one Pd atom on a free-standing pristine TiS<sub>2</sub> monolayer with the octahedral 1T structure | HSE06+rVV10 on r2SCAN+rVV10 geometries (remark: not checked against measurements) | barrier to pass through the sheet from where it lands 2.35 eV
one W atom on free-standing monolayer 1H-TaS2 with two S vacancies, one in each face and as close as they can be | rev-vdW-DF2 (remark: not checked against measurements) | barrier to pass through the sheet from where it lands 2.31 eV
one Na atom on free-standing graphene with a four-atom hole (one C and its three neighbours) whose 6 rim atoms each carry one H | rev-vdW-DF2 on r2SCAN+rVV10 geometries (remark: not checked against measurements) | barrier to pass through the sheet from where it lands 0.63 eV
one Fe atom on a free-standing pristine HfS<sub>2</sub> monolayer with the octahedral 1T structure | r2SCAN+rVV10 (remark: not checked against measurements; may not be converged) | barrier to pass through the sheet from where it lands 3.21 eV
one Zn atom on free-standing monolayer 1H-MoSe2 with one Se vacancy in the upper face | rev-vdW-DF2 on r2SCAN+rVV10 geometries (remark: not checked against measurements) | barrier to pass through the sheet from where it lands (from above) 3.91 eV | barrier to pass through the sheet from where it lands (from below) 3.31 eV
single Ni atom on freestanding 1H-MoTe<sub>2</sub> monolayer with an Te divacancy formed by removing the top and bottom Te atoms of one column | HSE06+rVV10 on r2SCAN+rVV10 geometries (remark: not checked against measurements) | barrier to pass through the sheet from where it lands 0.47 eV
one Al adatom on unsupported graphene with one missing C atom, under 2% biaxial tension | RPBE on r2SCAN+rVV10 geometries (remark: not checked against measurements; leaving the opening costs more) | barrier to pass through the sheet from where it lands 0.89 eV
one Ni atom on a free-standing trigonal-prismatic (1H) NbS<sub>2</sub> monolayer missing one S atom from its upper face | rev-vdW-DF2 (remark: not checked against measurements; a trap on the path costs more to leave) | barrier to pass through the sheet from where it lands (from above) 1.45 eV | barrier to pass through the sheet from where it lands (from below) 2.02 eV
single Ir atom on S-deficient freestanding monolayer GaS, one S atom removed from the top surface | HSE06+rVV10 on r2SCAN+rVV10 geometries (remark: not checked against measurements; a trap on the path costs more to leave; from below, a trap on the path costs more to leave; the highest hop lies on one face, not in the crossing) | barrier to pass through the sheet from where it lands (from above) 3.98 eV | barrier to pass through the sheet from where it lands (from below) 0.04 eV
one Ag atom on free-standing graphene with a six-atom hole (one ring) whose 6 rim atoms each carry one F | r2SCAN+rVV10 (remark: not checked against measurements) | barrier to pass through the sheet from where it lands 1.88 eV
Mn single atom + 21.8° 5/7 tilt GB (N-N bonds) in free-standing h-BN monolayer | HSE06+rVV10 on r2SCAN+rVV10 geometries (remark: not checked against measurements; a trap on the path costs more to leave; from below, a trap on the path costs more to leave) | barrier to pass through the sheet from where it lands (from above) 1.54 eV | barrier to pass through the sheet from where it lands (from below) 1.49 eV
one Ga atom on a perfect, vacancy-free 1H-WS<sub>2</sub> ML sheet (freestanding) | RPBE on r2SCAN+rVV10 geometries (remark: not checked against measurements) | barrier to pass through the sheet from where it lands 6.06 eV
isolated Hf adatom on free-standing graphene containing a Stone-Wales defect | rev-vdW-DF2 on r2SCAN+rVV10 geometries (remark: not checked against measurements) | barrier to pass through the sheet from where it lands 3.58 eV
one Bi atom on free-standing pristine monolayer 1T-ZrS2 | RPBE on r2SCAN+rVV10 geometries (remark: not checked against measurements; may not be converged) | barrier to pass through the sheet from where it lands 3.09 eV
one Fe atom on substrate-free monolayer 1H-MoS<sub>2</sub> with a Mo-centred vacancy including three of its first-shell S atoms (cut from the top face) | r2SCAN+rVV10 (remark: not checked against measurements; the atom falls into the opening, which then holds it; a hop in from further out wasn't calculated; leaving the opening costs more) | barrier to pass through the sheet from where it lands (from above) 0.00 eV | barrier to pass through the sheet from where it lands (from below) 0.00 eV
single Mg atom on unsupported 1H-phase WSe<sub>2</sub> monolayer with one substitutional O at an upper-face Se site | r2SCAN+rVV10 (remark: not checked against measurements) | barrier to pass through the sheet from where it lands (from above) 4.42 eV | barrier to pass through the sheet from where it lands (from below) 3.77 eV
one Y atom on free-standing graphene with a single C vacancy whose 3 rim atoms are replaced by N | r2SCAN+rVV10 (remark: not checked against measurements; the highest hop lies on one face, not in the crossing; leaving the opening costs more) | barrier to pass through the sheet from where it lands 3.24 eV
one Ru atom on free-standing monolayer 1T-PtS2 with two S vacancies, one in each face and as close as they can be | r2SCAN+rVV10 (remark: not checked against measurements; the empty opening is metastable; a trap on the path costs more to leave; assumes that the spin changes freely; leaving the opening costs more) | barrier to pass through the sheet from where it lands 1.17 eV
one Au adatom on freestanding perfect 1H-WSe<sub>2</sub> monolayer with the in-plane lattice expanded by 6% biaxially | RPBE on r2SCAN+rVV10 geometries (remark: not checked against measurements) | barrier to pass through the sheet from where it lands 1.97 eV
Ni (single atom) / free-standing 1L h-BN with divacancy | HSE06+rVV10 on r2SCAN+rVV10 geometries (remark: not checked against measurements; leaving the opening costs more) | barrier to pass through the sheet from where it lands 0.24 eV
lone antimony adatom on suspended monolayer graphene with a subnanometre pore of one missing C6 ring, its 6 rim atoms replaced by oxygen | rev-vdW-DF2 on r2SCAN+rVV10 geometries (remark: not checked against measurements; assumes that the spin changes freely) | barrier to pass through the sheet from where it lands 1.10 eV
one Ru atom on free-standing monolayer 1T-HfSe2 with two Se vacancies, one in each face and as close as they can be | r2SCAN+rVV10 (remark: not checked against measurements; the empty opening is metastable; leaving the opening costs more) | barrier to pass through the sheet from where it lands 1.52 eV
one Na atom on free-standing monolayer h-BN with a 21.8° tilt boundary of pentagons and heptagons, with N-N bonds | r2SCAN+rVV10 (remark: not checked against measurements) | barrier to pass through the sheet from where it lands (from above) 5.21 eV | barrier to pass through the sheet from where it lands (from below) 5.20 eV
one Ru atom on a free-standing trigonal-prismatic (1H) MoSe<sub>2</sub> monolayer missing one Se atom from its upper face | HSE06+rVV10 on r2SCAN+rVV10 geometries (remark: not checked against measurements; from below, a trap on the path costs more to leave; assumes that the spin changes freely) | barrier to pass through the sheet from where it lands (from above) 3.32 eV | barrier to pass through the sheet from where it lands (from below) 0.78 eV